Calculated properties

- Cd2AsSe4F (P1): r2SCAN+rVV10 formation enthalpy -0.7 eV atom⁻¹
- Ag3B2 (P-1): r2SCAN formation enthalpy 0.1 eV atom⁻¹
- zb-boron bismuthide: r2SCAN+rVV10 formation enthalpy 0.8 eV atom⁻¹
- Ge2O3(TeO3) (P31m): r2SCAN formation enthalpy -1.5 eV atom⁻¹
- MgCr2Te4 (Fd-3m): r2SCAN+rVV10 formation enthalpy -0.6 eV atom⁻¹
- W2FeB2 (Immm): r2SCAN formation enthalpy -0.4 eV atom⁻¹
- La5Ti4N10 (I4/mmm): r2SCAN formation enthalpy -1.7 eV atom⁻¹
- Sc2Ge2Te5 (R-3m): r2SCAN+rVV10 formation enthalpy -0.7 eV atom⁻¹